Calculated properties

Task: estimate the transition-state theory on rev-vdW-DF2//r2SCAN+rVV10 result for the etch step (*Si)GeF3 + HF(g) → *SiH + GeF4(g) (HF breaking the last Ge-Si back bond) on Si(111):H (1 H per top Si) (in-plane cell area of 1.15 nm²) (remark: r2SCAN+rVV10 missed its lab check on barriers; a lower path may exist).
Answer: common logarithm of the rate in s⁻¹ per empty site for crossing the barrier from the gas at 1 Torr and 25 °C -24.2, common logarithm of the rate in s⁻¹ per empty site for crossing the barrier from the gas at 1 Torr and 250 °C -12.7, common logarithm of the rate in s⁻¹ per empty site for crossing the barrier from the gas at 1 Torr and 600 °C -6.4, log₁₀[k(25 °C)/s⁻¹] for reaction from the adsorbed complex -19.8, log₁₀[k(250 °C)/s⁻¹] for reaction from the adsorbed complex -6.3 and log₁₀[k(600 °C)/s⁻¹] for reaction from the adsorbed complex 0.9